Calculated properties

SnCoW2 in P4/nmm, tetragonal, (001) face, slab: large / RPBE / H adsorption energy (RPBE) 0.57 eV
Pd25Hf5Te8 in I4/m, tetragonal, (001) face / RPBE / H adsorption energy (RPBE) -0.14 eV
RuSi (ruthenium monosilicide) in I4/mmm, tetragonal, (001) face, slab: large / RPBE / H adsorption energy (RPBE) -0.56 eV
Be2Ni5Ta in P4/nmm, tetragonal, (114) face / RPBE / H adsorption energy (RPBE) -0.63 eV / N adsorption energy (RPBE) -0.75 eV / DFT-RPBE ΔΔE_ads(H − N) 0.12 eV
Ni2Co5 in C2/m, monoclinic, (112) face / RPBE / H adsorption energy (RPBE) -0.39 eV
Rh2CuSe2S2 in F-43m, cubic, (100) face / RPBE / H adsorption energy (RPBE) 0.00 eV
Mo3Te3S in R-3, (10-11) surface / RPBE / H adsorption energy (RPBE) 0.27 eV / OH adsorption energy (RPBE) 0.30 eV / ΔE_H* − ΔE_OH* from RPBE -0.03 eV
W4Ta3C3 in I4/mmm, tetragonal, (001) face, slab: large / RPBE / H adsorption energy (RPBE) -0.23 eV
AcN2 in C2/c, monoclinic, (10-1) face / RPBE / H adsorption energy (RPBE) 0.09 eV
AlNi5Te2 in I4/mmm, tetragonal, (001) face / RPBE / H adsorption energy (RPBE) -0.18 eV
GaTa3Ge5 in C2, monoclinic, (201) face, slab: large / RPBE / H adsorption energy (RPBE) -0.21 eV / N adsorption energy (RPBE) -0.77 eV / DFT-RPBE ΔΔE_ads(H − N) 0.56 eV
AlCo2Pr2 in C2/c, monoclinic, (11-1) face / RPBE / H adsorption energy (RPBE) -0.58 eV / N adsorption energy (RPBE) -1.22 eV / DFT-RPBE ΔΔE_ads(H − N) 0.64 eV
Ga3Nb in I4/mmm, tetragonal, (112) face / RPBE / H adsorption energy (RPBE) -0.17 eV
Zr2LaN3 in P-3m1, trigonal, (10-12) face / RPBE / H adsorption energy (RPBE) -0.38 eV
Fe3CuAl4 in P4/mmm, (001) surface, slab: large / RPBE / H adsorption energy (RPBE) -0.36 eV / N adsorption energy (RPBE) -1.12 eV / DFT-RPBE ΔΔE_ads(H − N) 0.76 eV
half-Heusler TiFeTe, (110) face / RPBE / H adsorption energy (RPBE) -0.92 eV